Calculated properties

Q: What does r2SCAN+SOC give for cubic VFe<sub>3</sub> (Pm-3m) (uniaxial strain ε = -0.5% along [111]) (remark: doubtful)?
A: The theoretical bandgap energy is 0.0 eV.

Task: estimate the PBEsol result for monoclinic Mg<sub>2</sub>ZnC<sub>3</sub>N<sub>6</sub> (C2/m) (external pressure of 4 GPa).
Answer: lowest ω<sub>opt</sub>(Γ) (< 0 if imaginary) 143.4 cm-1, one-third of the trace of the high-frequency dielectric tensor 3.938 and isotropically averaged refractive index n(λ → ∞) 1.984

Task: estimate the rev-vdW-DF2 result for tetragonal MgAl<sub>2</sub>Se<sub>4</sub> (P-42m).
Answer: formation enthalpy -1.0 eV atom⁻¹

Q: What does SCAN give for hexagonal MoVSe<sub>4</sub> (P-6m2)?
A: The net spin moment is 0.2 μ_B/atom.

Task: estimate the r²SCAN result for cubic antiperovskite Sr3GeO (Pm-3m) (remark: doubtful).
Answer: lowest ω<sub>opt</sub>(Γ) (< 0 if imaginary) 21.29 cm-1

Task: estimate the MS1 result for cubic TiNi<sub>2</sub> (Fd-3m).
Answer: formation enthalpy -0.4 eV atom⁻¹

Q: What does mTASK give for tetragonal Ag<sub>2</sub>AlBSe<sub>4</sub> (I-4)?
A: The average electron effective mass is 0.19 mₑ.

Q: What does MS2 give for tetragonal CaMg<sub>2</sub>NAs (P4/mmm) (remark: doubtful: the gap is so narrow that the bands may be inverted)?
A: The directionally averaged hole effective mass (harmonic mean) is 0.067 mₑ.